Simulation summary

Calculations on HgKRb₂F₆ (space group P1̄) with r2SCAN yield a mean Bader charge on rubidium atoms of 0.91 e, a mean Bader charge on potassium atoms of 0.89 e, a mean Bader charge on mercury atoms of 1.59 e and a mean Bader charge on fluorine atoms of -0.72 e.